DFT results

With HSE06 hybrid DFT, we obtain for PbSnTe₂ [No. 166] an E_f of -0.4 eV per atom. Calculations on P8SeS3 [P1] with HSE06+D3(BJ) yield an E_f of 0.0 eV per atom. With rev-vdW-DF2, we obtain for KInS [No. 62] (remark: doubtful: it includes the strain energy of another functional's geometry) an E_f of -0.7 eV per atom. With vdW-DF-cx, we obtain for Cs2SrZnI2Br4 [I4/mmm] an E_f of -2.0 eV per atom. With vdW-DF2, we obtain for V₂S₅ (vanadium pentasulfide) [No. 15] (remark: doubtful: it includes the strain energy of another functional's geometry) an E_f of -1.0 eV per atom. With SCAN, we obtain for LaAgF4 [P4/mmm] (remark: doubtful: it includes the strain energy of another functional's geometry) an E_f of -3.3 eV per atom. With SCAN+rVV10, we obtain for ZrTiZn₄ [No. 216] (remark: doubtful: it includes the strain energy of another functional's geometry) an E_f of -0.4 eV per atom. With SevenNet-l3i5 (machine-learned potential), we obtain for Sr₂Li₂SSeF₂ [No. 99] an E_f of -2.5 eV per atom. With r2SCAN-L, we obtain for InB₃N₃P [No. 160] an E_f of -0.2 eV per atom. Calculations on MgHgSn₂As₄ [No. 82] with HSE06 hybrid DFT yield an E_f of -0.2 eV per atom. Calculations on Ti₃Ru [No. 123] with MACE-MPA-0 (machine-learned potential) yield an E_f of -0.4 eV per atom. With r2SCAN meta-GGA, we obtain for Ba₃PtAu₂As₃ [No. 155] an E_f of -1.1 eV per atom. With HSE06 hybrid DFT, we obtain for Y₂Co₂Ga [No. 71] an E_f of -0.1 eV per atom. Calculations on CdIn₄P₄Se [No. 160] with DFT-LDA (remark: doubtful: it includes the strain energy of another functional's geometry) yield an E_f of -0.3 eV per atom. With DFT-LDA, we obtain for HgZn₃Se₂Te₂ [No. 8] an E_f of -0.3 eV per atom. Calculations on HfNb₃Zn₄ [No. 139] with HSE06 hybrid DFT yield an E_f of -0.1 eV per atom. With rVV10, we obtain for V₈Te₃Se [No. 107] an E_f of -0.2 eV per atom. With PET-OMat-S (machine-learned potential), we obtain for Tl₃TaTe₄ [No. 217] an E_f of -0.3 eV per atom. With r2SCAN+D4, we obtain for LuTeH [No. 187] an E_f of -1.2 eV per atom. Calculations on Ti3Ni [P4/mmm] with DFT (PBEsol) yield an E_f of -0.2 eV per atom. With AM05, we obtain for SrAgZnAl₂ [No. 44] an E_f of -0.2 eV per atom. Calculations on Sr₂SiAl₇ [No. 115] with DFT (PBEsol) yield an E_f of -0.2 eV per atom. With rVV10, we obtain for Ga₂H₂IBr₃ [No. 156] an E_f of -0.2 eV per atom. Calculations on BaAs [No. 187] with DFT (PBEsol) yield an E_f of -1.0 eV per atom.